compound, space group, case, theory, remark, result, experimental value
La3Cu, "Pnma, No. 62", -, r2SCAN, -, density 6.333 g/cm³; mean distance to the nearest neighbour 2.984 Å; lattice constant a 7.148 Å; lattice constant b 10.48 Å; lattice constant c 6.722 Å; shortest distance from Cu to another atom 2.971 Å, -
Hf2RhHg3, "P4mm, No. 99", -, r2SCAN, -, density 14.75 g/cm³; mean distance to the nearest neighbour 2.895 Å; lattice constant a 3.311 Å; lattice constant c 10.90 Å; mean distance from the Hg site to its 10 nearest neighbours 3.091 Å, -
K2TeO4, I4/mmm, -, PBEsol, -, density 4.272 g/cm³; mean distance to the nearest neighbour 2.135 Å; lattice constant a 3.979 Å; lattice constant c 13.25 Å; mean distance from the K site to its 9 nearest neighbours 2.829 Å, -
GaAlPBi, "Pmn21, No. 31", -, r2SCAN+rVV10, -, density 5.520 g/cm³; mean distance to the nearest neighbour 2.452 Å; lattice constant a 4.126 Å; lattice constant b 7.242 Å; lattice constant c 6.780 Å; mean distance from the P site to its 4 nearest neighbours 2.425 Å, -
Cr2Co, "Fd-3m, No. 227", -, r2SCAN, "doubtful: a missing or small moment may come from starting with too little spin, or none", density 8.106 g/cm³; mean distance to the nearest neighbour 2.408 Å; lattice constant a 6.439 Å; mean distance from the Co site to its 16 nearest neighbours 2.699 Å, -
Ni, Fm-3m, -, PBEsol, -, density 9.379 g/cm³; mean distance to the nearest neighbour 2.449 Å; lattice constant a 3.464 Å; mean distance from the Ni site to its 12 nearest neighbours 2.449 Å, "density = 8.902 g/cm³ (cubic close-packed, 298 K), a = 3.524 Å (fcc)"
cubic monocalcium silicate perovskite, -, under biaxial strain of -1.5% in the (001) plane, HSE06, -, density 4.310 g/cm³; mean distance to the nearest neighbour 1.914 Å; shortest distance from Ca to its first shell of neighbours 2.486 Å; longest distance from Ca to its first shell of neighbours 2.523 Å; strain normal to the (001) plane 1.381 %, "CaSiO3 (cubic perovskite, Pm-3m): density = 4.258 g/cm³ (zero-pressure value from Birch-Murnaghan fit to high-pressure data, diamond-anvil X-ray diffraction)"
BaMgSn2O6, "R3, No. 146", -, HSE06, -, density 6.228 g/cm³; mean distance to the nearest neighbour 2.118 Å; lattice constant a 5.528 Å; lattice constant c 14.96 Å; mean distance from the Ba site to its 6 nearest neighbours 2.683 Å, -
MgLuCu2, "Amm2, No. 38", -, r2SCAN, -, density 7.421 g/cm³; mean distance to the nearest neighbour 2.624 Å; lattice constant a 4.006 Å; lattice constant b 3.592 Å; lattice constant c 10.15 Å; shortest distance from Cu to another atom 2.445 Å, -
Cu2AuGaSe4, "I-42m, No. 121", -, r2SCAN, -, density 6.631 g/cm³; mean distance to the nearest neighbour 2.411 Å; lattice constant a 5.674 Å; lattice constant c 11.04 Å; mean distance from the Cu site to its 4 nearest neighbours 2.386 Å, -
MnGe4S5, "I4, No. 79", (001)-layered antiferromagnetic order, PBEsol, -, density 4.512 g/cm³; mean distance to the nearest neighbour 2.537 Å, -
NiAg4, "Immm, No. 71", -, r2SCAN, -, density 10.26 g/cm³; mean distance to the nearest neighbour 2.750 Å; lattice constant a 2.861 Å; lattice constant b 3.845 Å; lattice constant c 14.42 Å; mean distance from the Ni site to its 12 nearest neighbours 2.779 Å, -
Pb2FeTaO6, P4/mmm, -, r2SCAN, not the ground state, density 9.639 g/cm³; mean distance to the nearest neighbour 2.121 Å; lattice constant a 3.987 Å; lattice constant c 8.098 Å; mean distance from the Pb site to its 12 nearest neighbours 2.844 Å, -
La3Cu3Sb4, "I-43d, No. 220", under biaxial strain of +1.5% in the (110) plane, r2SCAN, -, density 7.361 g/cm³; mean distance to the nearest neighbour 2.820 Å; shortest distance from Cu to its first shell of neighbours 2.716 Å; longest distance from Cu to its first shell of neighbours 3.063 Å; strain normal to the (110) plane -0.852 %, -
AgSn, "Cmmm, No. 65", -, r2SCAN, -, density 7.857 g/cm³; mean distance to the nearest neighbour 2.927 Å; lattice constant a 5.801 Å; lattice constant b 10.05 Å; lattice constant c 4.929 Å; mean distance from the Sn site to its 6 nearest neighbours 2.953 Å, -
cubic perovskite barium titanium oxide, -, under biaxial strain of -1.6% in the (001) plane, r2SCAN, -, density 6.186 g/cm³; mean distance to the nearest neighbour 2.141 Å; shortest distance from O to its first shell of neighbours 1.967 Å; longest distance from O to its first shell of neighbours 2.023 Å; strain normal to the (001) plane 1.200 %, "unstrained BaTiO3 (cubic, Pm-3m): density = 6.02 g/cm³"
Ga3BN2P2, "P3m1, No. 156", -, r2SCAN, -, density 4.717 g/cm³; mean distance to the nearest neighbour 1.924 Å; lattice constant a 3.342 Å; lattice constant c 11.28 Å; mean distance from the Ga site to its first shell of neighbours 2.015 Å, -
Sr2CdO2I2, C2/m, -, r2SCAN+rVV10, -, density 5.347 g/cm³; mean distance to the nearest neighbour 2.505 Å; lattice constant a 12.34 Å; lattice constant b 4.152 Å; lattice constant c 8.308 Å; β of the conventional cell 123.2 °, -
Mn4GaSn3, "R3, No. 146", -, r2SCAN, -, density 7.414 g/cm³; mean distance to the nearest neighbour 2.680 Å; lattice constant a 7.439 Å; lattice constant c 9.052 Å; mean distance from the Sn site to its 13 nearest neighbours 3.023 Å, -
Au2Ag3, "R-3m, No. 166", -, r2SCAN, -, density 13.71 g/cm³; mean distance to the nearest neighbour 2.891 Å; lattice constant a 2.915 Å; lattice constant c 35.45 Å; mean distance from the Au site to its 12 nearest neighbours 2.911 Å, -
Na4CdAs2, R-3m, -, HSE06, -, density 2.929 g/cm³; mean distance to the nearest neighbour 2.779 Å; lattice constant a 5.135 Å; lattice constant c 26.38 Å; mean distance from the Na site to its first shell of neighbours 3.287 Å, -
Ta5NbC2As2, "Amm2, No. 38", -, r2SCAN, -, density 13.21 g/cm³; mean distance to the nearest neighbour 2.262 Å; lattice constant a 8.161 Å; lattice constant b 3.340 Å; lattice constant c 10.80 Å; mean distance from the Ta site to its 2 nearest neighbours 2.204 Å, -
TiAg, Pm-3m, -, r2SCAN, -, density 7.403 g/cm³; mean distance to the nearest neighbour 2.831 Å; lattice constant a 3.269 Å; mean distance from the Ag site to its 8 nearest neighbours 2.831 Å, -
UAgGa, "P63/mmc, No. 194", -, PBEsol, -, density 12.30 g/cm³; mean distance to the nearest neighbour 2.785 Å; lattice constant a 4.804 Å; lattice constant c 5.613 Å; mean distance from the Ag site to its 11 nearest neighbours 2.962 Å, -